Simulation summary

compound & symmetry & system & functional & remark & result \\
\hline
Ba3CaRu2O9 (01-11) & P-3m1, No. 164 & top layer O, then Ba3O, from the bulk band edges & r2SCAN & - & electron affinity 2.29 eV \\
alpha-As2Te3 & - & substitutional Sn on the As site, on the 4i (0.29, 0, 0.86) site & r²SCAN+rVV10 with HSE06 band edges & - & number of unpaired electrons (q = +1) 0.00; number of unpaired electrons (q = 0) 1; number of unpaired electrons (q = -1) 0.00 \\
α-quartz SiO2 & - & substitutional S on the O site adjacent to substitutional Ge on the Si site & PBE0 & - & (0/+) defect level above the top of the valence band 1.72 eV; (−/0) defect level above the top of the valence band 7.24 eV \\
DyPt2Ge2 (001) & P4/nmm, No. 129 & top layer Ge, then 2 Pt & r2SCAN & - & electron work function 4.45 eV \\
FeBe5 (100) & F-43m, No. 216 & top layer half a plane of Be, then 2 Be & r2SCAN & - & isotropic part of the surface stress tensor (positive for tension) 0.4 N/m \\
Ca3WO6 & R-3, No. 148 & substitutional N on the O site, 18f site, fractional coordinates 0.03, 0.18, 0.9 & r²SCAN with HSE06 band edges & - & zero-phonon line for electron capture in charge state 0 2.94 eV; E_rel (e⁻ capture at q = 0) 1.38 eV; average phonon energy ⟨ħω⟩ for electron trapping at a defect of charge 0 57 meV; lower limit on the Huang–Rhys factor for electron capture by a center of charge 0 24.0; classical barrier for nonradiative electron capture in the 0 charge state 0.44 eV; free-to-bound emission peak (radiative electron capture, initial q = 0) 1.56 eV \\
monoclinic ZrO2 & P21/c & Ga on Zr's site next to N on O's site & HSE06 & - & μ_spin(q = +4) 0 Bohr magnetons; μ_spin(q = +3) 1 Bohr magnetons; μ_spin(q = +2) 0 Bohr magnetons; μ_spin(q = -2) 0 Bohr magnetons \\
CuAl (10-3) & P21/m, No. 11 & top layer CuAl, then CuAl & r2SCAN & - & isotropic part of the surface stress tensor (positive for tension) 3.0 N/m \\
double perovskite Sr2DyNbO6 & - & missing O atom, Wyck. 4e, frac. coords [0.18, 0.02, 0.27] & HSE06 & further charges may be stable; 4f levels left out & (+/2+) defect level above the top of the valence band 3.62 eV; (+/2+) defect level below the bottom of the conduction band 1.25 eV; (0/+) defect level above the top of the valence band 4.37 eV; (0/+) defect level below the bottom of the conduction band 0.50 eV \\
layered perovskite Ca3Ti2O7 & - & antisite Ti on the Ca sublattice, 8b (0.19 0.24 0.08), allowed μi giving the lowest defect E_form & r²SCAN with HSE06 band edges & further charges may be stable & formation energy at the VBM for charge state +2 -6.97 eV; formation energy at the VBM for charge state +1 -3.15 eV \\
Fe2Co2Ge (0001) & R-3m, No. 166 & top layer Ge, then Co and, on the other side, top layer Co, then Fe & r2SCAN & - & average surface energy 2.18 J m-2; mean surface stress (fxx + fyy)/2 (tension positive) 1.8 N/m \\
ordered Ba0.5Ca0.5Te2 & P4/nbm, No. 125 & substitutional Sb on the Te site, in the growth regime where the defect forms most readily & r²SCAN+rVV10 with HSE06 band edges & - & formation energy at the VBM for charge state 0 1.53 eV; formation energy at the VBM for charge state -1 1.56 eV \\
Cu7Al (110) & Fm-3m, No. 225 & top layer half a plane of Cu, then Cu3Al & r2SCAN & - & isotropic part of the surface stress tensor (positive for tension) 1.7 N/m \\
GdFe2Si2 (001) & I4/mmm, No. 139 & top layer half a plane of Gd, then Si & r2SCAN & - & specific surface energy 2.02 J m-2 \\
fcc Pt & - & interstitial B diffusion & r2SCAN & - & migration barrier in all three dimensions 1.22 eV \\
Ge3N4 & I-43d & (100) surface, ending in half a plane of N over 2 Ge, from the bulk band edges & HSE06 & - & electron affinity 3.65 eV \\